DFT results

Within WC, CaB2C2 (space group Pnnm) is found to have a calculated band gap of 0.00 eV.